perovskite KVF3 | vdW-DF-cx (remark: not the ground state) | max. atomic spin moment ms 2.679 μ_B